Task: estimate the HSE06-D3//r²SCAN+rVV10 result for BF₃ on m-HfO₂(-111) bearing 2.3 singly coordinated OH, 2.3 bridging OH and 2.3 molecular H₂O per nm² (molecular adsorbate, areal density 0.76 nm⁻²) (remark: not checked against measurements; a bond of the surface opens).
Answer: E_ad (negative values indicate attraction to the surface) -1.92 eV

Q: What does optB88-vdW//rev-vdW-DF2 give for WOI₂ adsorbed on the W (110) facet (remark: the same calculation in rev-vdW-DF2 missed its lab check; some starts fell apart, so it may be short-lived)?
A: The adsorption energy, with more negative values meaning stronger binding is -6.01 eV and the formation energy relative to W(s), HI(g), H₂O(g) and H₂(g) is -4.82 eV.

Q: What does HSE06-D3//r²SCAN+rVV10 give for H₂ on bare alpha-Al₂O₃(0001) (molecular adsorbate, areal density 0.73 nm⁻²)?
A: The E_ad (negative values indicate attraction to the surface) is -0.24 eV.

Q: What does RPBE-D3//r²SCAN+rVV10 give for acetic acid adsorbed on a free monolayer of h-BN (molecular adsorbate, areal density 0.74 nm⁻²) (remark: not checked against measurements)?
A: The E_ad (negative values indicate attraction to the surface) is -0.27 eV.

Task: estimate the HSE06-D3//r²SCAN+rVV10 result for NH₃ on bare wurtzite-structured ZnO(10-10) (molecular adsorbate, areal density 0.75 nm⁻²).
Answer: E_ad (negative values indicate attraction to the surface) -1.40 eV

Q: What does RPA+rSE@PBEsol//r²SCAN+rVV10 give for H₂S adsorbate on Si–CH₃-functionalized α-cristobalite SiO₂(101) (Si–CH₃: 4.9 nm⁻²) (molecular adsorbate, areal density 0.61 nm⁻²) (remark: not checked against measurements)?
A: The E_ad (negative values indicate attraction to the surface) is -0.22 eV.

Task: estimate the RPA+rSE@PBEsol//r²SCAN+rVV10 result for HBr adsorbed on the hydroxylated anatase TiO₂ (001) surface (4.7 terminal OH nm⁻²) (molecular adsorbate, areal density 0.78 nm⁻²) (remark: not checked against measurements; the real surface's reconstruction is left out; at best metastable, as a reacted form is lower in r2SCAN+rVV10).
Answer: E_ad (negative values indicate attraction to the surface) -0.38 eV

Q: What does RPBE//rev-vdW-DF2 give for C₂H₂ adsorbed on the Ru (0001) facet (remark: the same calculation in rev-vdW-DF2 missed its lab check)?
A: The adsorption energy, with more negative values meaning stronger binding is -2.42 eV and the formation energy relative to CH₄(g) and H₂(g) is 2.11 eV.

Task: estimate the r²SCAN+rVV10 result for butanal adsorbed on bare TiN(100) (molecular adsorbate, areal density 0.86 nm⁻²) (remark: this method missed its lab check).
Answer: E_ad (negative values indicate attraction to the surface) -1.60 eV

Q: What does optB88-vdW//rev-vdW-DF2 give for SiH₂Br₂ adsorbed on the Mo (321) facet (remark: the same calculation in rev-vdW-DF2 missed its lab check; some starts fell apart, so it may be short-lived)?
A: The adsorption energy, with more negative values meaning stronger binding is -1.06 eV and the formation energy E_f with respect to gaseous HBr, SiH₄ and H₂ is -2.62 eV.

Task: estimate the RPBE-D3//r²SCAN+rVV10 result for Cl₂ on H-terminated Si₀.₅Ge₀.₅(100)-(2×1), with one H per dimer atom (molecular adsorbate, areal density 0.82 nm⁻²) (remark: not checked against measurements; one random arrangement of the alloy; at best metastable, as a reacted form is lower in r2SCAN+rVV10).
Answer: E_ad (negative values indicate attraction to the surface) -0.27 eV

Task: estimate the CCSD(T)-corrected RPA+rSE//r²SCAN+rVV10 result for CH4 adsorbed on Si(100)-(2×1), with one OH and one H on each dimer, and every OH on the same side of the row (coverage 0.85 per nm², intact) (remark: not checked against measurements).
Answer: E_ad (negative values indicate attraction to the surface) -0.12 eV